DFT results

Cu2Ni3Se8 (R-3m); r2SCAN; magnetic moment per atom 0.00 Bohr magnetons per atom
Sr2Pt2Cd (101) surface (Immm); r²SCAN+rVV10; vacuum work function 2.83 eV